Calculated properties

At the r2SCAN molecular dynamics level, one impact of a neutral 25 eV Ar atom on Si(100)-(2×1), with one H on each dimer atom, after adding 5.1 HF per nm² (incident along the normal, aimed at a point 0.1 Å from the highest Si atom, on a line that passes 1.17 Å from H 1.0 Å above the top and 1.29 Å from H 0.5 Å above the top, slab at 0 K, depths below the host's highest atom, negative above it) (remark: one trajectory, not a mean) shows an instantaneous slab kinetic energy (t = 60.7 fs) of 15.89 eV, an instantaneous slab kinetic energy (t = 100.8 fs) of 6.92 eV, an instantaneous slab kinetic energy (t = 181.4 fs) of 9.50 eV, an instantaneous slab kinetic energy (t = 262.3 fs) of 8.49 eV, an instantaneous slab kinetic energy (t = 302.6 fs) of 9.76 eV and an instantaneous slab kinetic energy (t = 384 fs) of 6.86 eV.